First-principles data

When the reaction O-[C4H12NSi]* + Zr(NMe2)4 → O-Zr(NMe2)3* + [C4H12NSi]NMe2 (Zr(NMe2)4 = tetrakis(dimethylamido)zirconium) at a full inhibitor layer of bis(dimethylamino)dimethylsilane (bound by SiMe2(NMe2)2 + H* → SiC4H12N* + C2H7N; 2.1 per nm²) on amorphous SiO$_2$ with 4.1 OH per 100 Å² of surface (lateral cell area 1.45 nm², under 10 Pa of gas) is calculated with transition-state theory on rev-vdW-DF2//r²SCAN+rVV10 (remark: not checked against measurements; an unconfirmed saddle; one patch of a glass that a learned potential made; the slab has a lower form; with estimated vibrations), the log10 of the rate constant from the adsorbed state in s⁻¹ at 250 °C is -10.6. We ran transition-state theory on ωB97M-V//r²SCAN+rVV10 on the reaction Hf(NMe2)4 → Hf(NMe2)3* + NMe2* (Hf(NMe2)4 = tetrakis(dimethylamido)hafnium) at a full inhibitor layer of (dimethylamino)trimethylsilane (bound by SiMe3(NMe2) → SiC4H12N* + CH3*; 0.9 per nm²) on unpassivated a-Al$_2$O$_3$ slab without adsorbates (lateral cell area 1.11 nm², under 10 Pa of gas) (remark: not checked against measurements; an unconfirmed saddle; one patch of a glass that a learned potential made; with estimated vibrations) and found that its log10 of the rate constant from the adsorbed state in s⁻¹ at 250 °C is -3.2. When the reaction [C2H3O2]* + Ru(EtCp)(NC4H4) → EtCp* + [C2H3O2]Ru(NC4H4) (Ru(EtCp)(NC4H4) = (ethylcyclopentadienyl)(pyrrolyl)ruthenium) at a full inhibitor layer of acetic acid (bound by AcOH + NH2* → C2H3O2* + NH3; 4.3 per nm²) on amorphous Si$_3$N$_4$ surface with 4.3 NH$_2$ nm⁻² and 4.3 NH nm⁻² (lateral cell area 1.16 nm², under 10 Pa of gas) is calculated with transition-state theory on HSE06-D3(BJ)//r²SCAN+rVV10 (remark: not checked against measurements; from a constrained structure, not a true saddle; its edge-sharing tetrahedra may be unusually reactive; one patch of a glass that a learned potential made; the slab has a lower form; with estimated vibrations), the log10 of the rate constant from the adsorbed state in s⁻¹ at 250 °C is -43.2.